formula & space group & method & result & experiment \\
\hline
magnesium orthosilicate & Fd$\bar{3}$m & HSE06@PBE & calculated E$_{g}$ 6.95 eV & Mg2SiO4 (forsterite, Pnma): band gap = 8.8 eV (298 K, approximate value) \\
HfNb$_{2}$Mo$_{3}$N$_{6}$ & P$\bar{6}$2m & DFT-LDA & N(E) within ~0.4 eV of E$_{F}$ 0.350 states/eV per atom & - \\